Task: estimate the hybrid DFT (HSE06) result for the vacancy–Ti complex (v_Zn–Ti_Zn) in ZnO (ground-state configuration along the migration path) (remark: a rival form or path lies close; not checked against measurements).
Answer: relaxation volume (charge 0) 4.0 Å³

Q: What does r2SCAN ΔSCF give for an O atom (of a hydroxyl; neighbours Ga at 1.92 Å (which has 5 O), Zn at 2.09 Å (4 O), Zn at 2.13 Å (4 O); H at 0.979 Å; 0.98 Å from the defect) at interstitial H (charge +1; as a hydroxyl; nearest metals Zn at 2.4 Å, Zn at 2.4 Å, Zn at 2.4 Å, Ga at 2.4 Å and In at 2.7 Å) in amorphous InGaZnO4 with a low mass density of 5.53 g cm⁻³ (remark: a learned potential made the glass; without the cell's charged background, about 0.2 eV higher per unit of positive charge)?
A: The core-level O 1s binding-energy shift (relative to its element's mean in the defect-free film) is 1.73 eV.

Q: What does transition-state theory on r2SCAN+rVV10 give for tetrakis(dimethylamido)hafnium adsorbed on a full inhibitor layer of trimethoxy(propyl)silane (bound by Si(nPr)(OMe)3 + H* → SiC5H13O2* + CH4O; 1.8 per nm²), less one molecule per cell, on O-terminated TiN(111) with 1 ML O on the sites of the next N layer and H on 1/3 of the O atoms (1.62 nm² slab cell, gas phase at 10 Pa) (remark: not checked against measurements; with estimated vibrations)?
A: The log10 of the equilibrium fractional coverage by the intact molecule, ignoring reactions (250 °C) is -6.2.

Task: estimate the HSE06 + transition-state theory with a kT/h prefactor result for oxygen vacancy near the Al2O3/Si(001) interface (0.2 Å into the amorphous Al2O3 from interface 1, the upper (001) face of Si against Al2O3, total charge +1, reaction: H in the O vacancy → the vacancy + H on a nearby anion) (remark: one path at one site in one model; more than one step, with one saddle converged; not checked against measurements).
Answer: log10 of the zero-point-corrected forward rate per second (at 125 °C) -10.0, log10 of the zero-point-corrected forward rate per second (at 400 °C) -0.4, log10 of the zero-point-corrected reverse rate per second (at 125 °C) -8.8 and log10 of the zero-point-corrected reverse rate per second (at 400 °C) 0.3

Task: estimate the harmonic transition-state theory on rev-vdW-DF2 result for the surface reaction CoH(PF2)(PF3)2_ads → CoH(PF3)2_ads + PF2_ads at the Al/Co-terminated (110) surface of CoAl (remark: this method missed its lab check on barriers; the program warned about an electronic state).
Answer: log10 of the forward rate constant in s⁻¹ (200 °C) 5.7, log10 of the forward rate constant in s⁻¹ (300 °C) 7.0, log10 of the forward rate constant in s⁻¹ (400 °C) 7.9 and log10 of the backward rate constant in s⁻¹ (300 °C, per site at unit coverages) 6.9

Task: estimate the r2SCAN+rVV10 result for a short-circuited Pt(111)/wurtzite Ga0.67Sc0.33N(0001)/Pt(111) capacitor (film: 8 cation layers, single domain, alloy ordering: zigzag minority-cation chains, electrodes: FCC Pt strained to film, interfaces: abrupt) (remark: the same calculation in HSE06 missed its lab check).
Answer: electron barrier (interface that the polarization points away from) 2.13 eV, electron barrier (interface that the polarization points toward) 2.40 eV, hole barrier (interface that the polarization points away from) 1.36 eV and hole barrier (interface that the polarization points toward) 1.09 eV

Q: What does optB88-vdW//rev-vdW-DF2 give for the surface step MoOCl4* + SiI3* → MoOCl3* + SiClI3* on the silicon-terminated (112) face of tetragonal MoSi2 (remark: this method puts whole depositions too far uphill; the surface itself rearranges; an adsorbate has partly split)?
A: The reaction energy (each species adsorbed separately) is -0.89 eV.

Q: What does ωB97M-V//ωB97X-D3(BJ) give for gaseous TaS2 (name: tantalum disulfide) (remark: not checked against measurements)?
A: The vertical ionization energy is 8.31 eV and the adiabatic ionization energy is 8.25 eV.